Calculated properties

| Compound | Case | Method | Remark | Result |
|---|---|---|---|---|
| amorphous HfO2 with 6.7 OH per nm² | reaction O-H* + Hf(NO3)4 → O-Hf(NO3)3* + HNO3 at a full inhibitor layer of (dimethylamino)trimethylsilane (bound by SiMe3(NMe2) + H* → SiC3H9* + C2H7N; 2.5 per nm²), less one molecule per cell,, 1.19 nm² cell, gas at 10 Pa | transition-state theory on HSE06-D3(BJ)//r²SCAN+rVV10 | not checked against measurements; from a constrained structure, not a true saddle; one patch of a glass that a learned potential made; the true top may be higher; with estimated vibrations | Arrhenius activation energy of the surface reaction starting from the adsorbed state at 250 °C 1.43 eV; log10 k$_{fwd}$ (k$_{fwd}$ in s⁻¹, adsorbed reactant) at 250 °C 0.1; log10 of the reactive sticking probability at 250 °C -2.6 |
| Ru(0001) with O adatoms occupying 25% of the hcp hollow sites in a (2×2) array | reaction Hf(NMe2)4 → C8H23HfN4* + H* (by C-H scission, on the surface's metal atoms; Hf(NMe2)4 = tetrakis(dimethylamido)hafnium) at a full inhibitor layer of (dimethylamino)trimethylsilane (bound by SiMe3(NMe2) → SiC3H9* + C2H6N*; 1.1 per nm²), less one molecule per cell,, 1.76 nm² surface unit cell, gas-phase pressure of 10 Pa | transition-state theory on rev-vdW-DF2//r²SCAN+rVV10 | not checked against measurements; assumes that the H is carried off; with estimated vibrations | base-10 logarithm of the per-site net rate in s⁻¹ at 150 °C, assuming no competing reactions 4.0; base-10 logarithm of the per-site net rate in s⁻¹ at 250 °C, assuming no competing reactions 4.1; base-10 logarithm of the per-site net rate in s⁻¹ at 350 °C, assuming no competing reactions 4.0 |
| bare Cu(111) | reaction Ru(EtCp)2 → Ru(EtCp)* + EtCp* (Ru(EtCp)2 = bis(ethylcyclopentadienyl)ruthenium) at a full inhibitor layer of butylsilane (bound by SiH3(nBu) → SiC4H11* + ½ H2; 6.1 per nm²), less one molecule per cell,, 1.48 nm² cell | rev-vdW-DF2//r²SCAN+rVV10 | not checked against measurements; a surface atom is drawn up, over an unknown barrier; from a constrained structure, not a true saddle; its electronic state is in doubt | transition-state energy referenced to the reactants at infinite separation 4.45 eV; E$_a$ from the adsorbed state 5.20 eV |
| bare W(110) | Si2Cl6 adsorbed on a full inhibitor layer of butanethiol (bound by BuSH → C4H9S* + ½ H2; 6.1 per nm²), 1.48 nm² cell, gas at 10 Pa | transition-state theory on r²SCAN+rVV10 | not checked against measurements; with estimated vibrations | log10 θ$_{eq}$ of the intact molecule at 400 °C, neglecting reactions -11.4 |
| amorphous SiO$_2$ with 4.1×10¹⁴ OH/cm² | reaction C2F3O2* + H2O → CF3COOH + OH* at a full inhibitor layer of CF3COOH (bound by CF3COOH + OH* → C2O2F3* + H2O; 3.4 per nm²), 1.45 nm² periodic slab model | rev-vdW-DF2//r²SCAN+rVV10 | r2SCAN+rVV10 missed its lab check on layers' densities and losses; one patch of a glass that a learned potential made; the slab has a lower form | ΔE$_r$ for forming the adsorbed products from the non-interacting reactants -0.42 eV; net reaction energy with reactants and products at infinite separation 0.28 eV; ΔE$_{rxn}$ (separated reactants → separated products, surface annealed) -0.07 eV; byproduct desorption energy, E$_{des}$ 0.70 eV |
| bare TiN(100) | Mo(CO)6 adsorbed on a full inhibitor layer of 3-hexyne (bound by hexyne → C6H9* + ½ H2; 2.8 per nm²), less one molecule per cell,, 1.78 nm² cell | rev-vdW-DF2//r²SCAN+rVV10 | not checked against measurements | molecular ΔE$_{ads}$ (negative for binding) -0.45 eV |